First-principles data

Task: estimate the RPBE result for Ru (Fm-3m) (in tension along [221], other stresses relaxed) (remark: the same calculation in r2SCAN missed its lab check; in r2SCAN an instability sets in before the peak).
Answer: ideal tensile strength (first peak of the true stress) 38.2 GPa

Task: estimate the RPBE result for the substitutionally Si-doped Σ5 (310)[001] symmetric tilt GB in fcc Cu (coverage of 1 Si per 0.20 nm² of grain boundary, strained in tension perpendicular to the boundary at 0 K without Poisson contraction, 40-site bicrystal supercell with a smallest lateral dimension of 3.6 Å and boundaries separated by 12 Å) (remark: not checked against measurements; usually a few % past an instability).
Answer: ideal tensile strength (the highest normal stress) 13.1 GPa